Computed values

WMoRu3Ir3 in Amm2 was studied in r2SCAN, where its formation enthalpy equals -0.28 eV/atom. Within r2SCAN, Na2ZnSnSTe3 in Cm (on the lattice of Ag2ZnSnSTe3) is found to have a nearest-neighbor distance averaged over all atoms of 2.508 Å and a ⟨dNN⟩ (Na site, 4-fold coordination) of 2.794 Å. Within r2SCAN, Ag2CdSnSSe3 in Cm is found to have a formation enthalpy of -0.43 eV/atom. Within LAK, SrPt5 in P6/mmm is found to have a DOS near EF (about ±0.2 eV) of 0.559 states/eV per atom. Within PBEsol, TiPdPtAu in I-4m2 is found to have a bulk modulus B0 of 218 GPa. In2PSb in R3m was studied in r2SCAN, where its frequency of the lowest Γ-point optical mode (negative values denote imaginary frequencies) equals 29.94 cm-1. Within vdW-DF-C09, Rb2LiBi in Cmcm (-2% (001) biaxial strain) is found to have an E_strain of 3.055 meV atom⁻¹ and an average in-plane normal stress (+ tensile, − compressive) of -0.619 GPa. Cu2Al2SeS3 in C2 was studied in HSE06, where its shortest center-to-vertex distance in the Se coordination polyhedron equals 2.380 Å and its maximum first-shell Se–neighbour separation r_max equals 2.455 Å.